Calculated properties

## Cu on the Ta site at the (11-21) twin boundary in WC-type TaN, one solute atom per 0.66 nm²
DFT (r2SCAN) results
remark: not checked against measurements
minimum segregation energy over all sites, relative to a substitutional site in bulk TaN (negative if bound): -1.50 eV